Calculated properties

formula, space group, functional, remark, energy relative to the composition-weighted average of LiCl and LiI in their Fm-3m forms [meV/atom]
Li2ICl, P4/mmm, rev-vdW-DF2, doubtful: it includes the strain energy of another functional's geometry, 84.82